Calculated properties

formula; symmetry; system; functional; result
Nb8Fe; I4/mmm, no. 139; -; r²SCAN; bulk modulus B_0 185 GPa
Ti8SnGeN4O2; Imm2, no. 44; ε_biax = -3.6% in the (001) plane, all other strains zero; r²SCAN; "mean NN distance 2.129 angstrom; min. O–1NN distance 2.168 angstrom; distance from O to its farthest first-shell neighbor 2.215 angstrom"
Sc2TaNbO8; Pnc2; -1.2% biaxial strain in the (001) plane; PBEsol; "strain-induced change in total energy 3.878 meV/atom; average in-plane normal stress (+ tensile, − compressive) -4.252 GPa"
AgBC4PN3; R3m, no. 160; [11-20] axis strained by +2.4%, remaining dimensions unchanged; r2SCAN+D3(BJ); theoretical smallest direct gap 4.232 eV